Calculated properties

derived from G0W0 with the Bethe-Salpeter equation (from r²SCAN) run on Cs2 O2 in Immm, orthorhombic finished: calculated abs(Eg,opt − 3.9 eV) = 0.79 eV